Calculated properties

Crystal	System	Functional	Remark	Result
amorphous In-Ga-Zn-O (In:Ga:Zn = 2:1:3)	O atom (bonded to 2 In and 2 Zn at 1.94 to 2.32 Å) (the higher in coupling of 2 such), melt-quench model no. 2, without defects	HSE06 on r²SCAN geometries	such values missed their lab check; a learned potential made the glass	¹⁷O quadrupole coupling constant (C_Q) -1.39 MHz
amorphous In-Ga-Zn oxide (In:Ga:Zn = 1:3:2)	O atom (bonded to 1 In, 1 Ga and 1 Zn; to 2 In and 1 Zn without the defect; 2.48 Å from the defect) at interstitial H (charge -1; as H on metal; nearest metals Zn at 1.7 Å, In at 1.8 Å, Ga at 2.8 Å, In at 3.2 Å and Zn at 3.2 Å)	r²SCAN	such values missed their lab check; a learned potential made the glass; the structure isn't a minimum in HSE06; usually not the lowest form at this charge; the sign means little, as η is near 1	¹⁷O quadrupole coupling constant (C_Q) -5.33 MHz; EFG asymmetry parameter η 0.94